First-principles data

[r2SCAN] Ta2SnSe4 in Imm2, orthorhombic, +3.6% biaxial (100) strain at constant perpendicular cell length: electronic density of states near the Fermi level (within about 0.2 eV) = 0.360 states/eV per atom, strain energy Es = 19.22 meV atom⁻¹, mean in-plane normal stress in the tension-positive convention = 3.445 GPa
[LDA] Ni3CuO in Pm-3m, cubic: volume = 9.9 Å^3/atom